compound; symmetry; case; functional; remark; result
monoclinic HfO2; P21/c; Ca on Hf's site next to Y on Hf's site; PBE0; "the host may rearrange around Ca_Hf–Y_Hf(0); the host may rearrange around Ca_Hf(0)"; binding energy (positive if they attract) (Ca_Hf(0) + Y_Hf(0) → Ca_Hf–Y_Hf(0)) 0.80 eV
alpha-Al2O3; R-3c; C on Al's site next to a vacancy of Al; PBE0; "the host may rearrange around v_Al(+1); v_Al can rearrange into a lower defect"; binding energy (positive if they attract) (C_Al(+1) + v_Al(+1) → C_Al–v_Al(+2)) 1.21 eV
alpha-quartz silica; P3_221, trigonal; vacancy–arsenic defect pair (Va_{Si}–As_{Si}); DFT-HSE06; -; binding energy (positive if they attract) (As_Si(+1) + v_Si(-1) → As_Si–v_Si(0)) 2.75 eV
monoclinic zirconium dioxide; P2_1/c, monoclinic; titanium–silicon defect pair (Ti_{Zr}–Si_{Zr}); DFT-HSE06; "the host may rearrange around Si_Zr–Ti_Zr(+3); the host may rearrange around Ti_Zr(+2)"; binding energy (positive if they attract) (Si_Zr(+1) + Ti_Zr(+2) → Si_Zr–Ti_Zr(+3)) 0.39 eV
GaN (gallium nitride); -; fluorine–cadmium defect pair (F_{i}–Cd_{Ga}); DFT-r2SCAN; "Cd_Ga–F_i can rearrange into a lower defect; F_i can rearrange into a lower defect"; "binding energy (positive if they attract) (Cd_Ga(-1) + F_i(+1) → Cd_Ga–F_i(0)) 0.84 eV; binding energy (positive if they attract) (Cd_Ga(-1) + F_i(0) → Cd_Ga–F_i(-1)) 0.48 eV; binding energy (positive if they attract) (Cd_Ga(-1) + F_i(-1) → Cd_Ga–F_i(-2)) -0.14 eV"
beta-Ga2O3; C2/m; S on O's site next to Si on Ga's site; DFT-HSE06; "S_O–Si_Ga(+5) has rearranged away from the named sites; S_O–Si_Ga(+5) may not be converged; the host may rearrange around S_O–Si_Ga(+5); S_O(+4) may not be converged; the host may rearrange around S_O(+4)"; binding energy (positive if they attract) (S_O(+4) + Si_Ga(+1) → S_O–Si_Ga(+5)) -1.62 eV
4H-silicon carbide; -; oxygen–carbon defect pair (O_{i}–C_{i}); DFT-r2SCAN; -; "binding energy (positive if they attract) (C_i(+2) + O_i(0) → C_i–O_i(+2)) 2.80 eV; binding energy (positive if they attract) (C_i(+1) + O_i(0) → C_i–O_i(+1)) 2.66 eV; binding energy (positive if they attract) (C_i(0) + O_i(0) → C_i–O_i(0)) 2.18 eV; binding energy (positive if they attract) (C_i(-1) + O_i(0) → C_i–O_i(-1)) 2.12 eV; binding energy (positive if they attract) (C_i(0) + O_i(-2) → C_i–O_i(-2)) 1.33 eV"